Compound & Symmetry & System & Functional & Remark & Defect formation energy [eV] \\
\hline
triclinic Bi$_3$SbTe$_6$ & P1 & neutral vacancy on the Bi sublattice (site 3 of 3), relative to the pure elements, supercell of 30 atoms & PBE+D3(BJ) & - & 2.20 \\
rhombohedral ordered Mg$_{0.5}$Zn$_{0.5}$O & R-3m & neutral vacancy on the Mg sublattice, biaxially strained by +2.4% in the (0001) plane ({111} in cubic notation), cell of 28 atoms, elemental reference states & PBE+D3(BJ) & doubtful: it includes the strain energy of another functional's geometry & 7.54 \\
tetragonal Ge$_2$Si & I-4m2 & neutral Cu interstitial, Si-rich limit, 30-atom supercell & DFT-PBE & - & 1.54 \\
trigonal ordered Si$_{0.5}$Ge$_{0.5}$ & P3m1 & neutral Cu interstitial, Ge-rich limit, 32-atom supercell & vdW-DF-C09 & doubtful: it includes the strain energy of another functional's geometry & 1.67 \\
TaNbAl6 & C2/m & neutral Al vacancy (next to 8 Al, 3 Nb and 1 Ta), 24-atom cell, from the pure elements & DFT-PBEsol & - & 2.81 \\
hexagonal TaWS$_4$ & P-6m2 & neutral vacancy on the S sublattice (next to 3 W), relative to the pure elements, supercell of 24 atoms & DFT (LDA) & doubtful: it includes the strain energy of another functional's geometry & 4.15 \\
orthorhombic ordered K$_{0.5}$Li$_{0.5}$TaO$_3$ & Pmm2 & neutral vacancy on the O sublattice (site 3 of 4), relative to the pure elements, supercell of 30 atoms & DFT-PBEsol & - & 5.99 \\
trigonal Ta$_2$NbC$_3$ & P-3m1 & neutral N interstitial, relative to the pure elements, supercell of 24 atoms & r²SCAN+SOC & doubtful: it includes the strain energy of another functional's geometry & 3.99 \\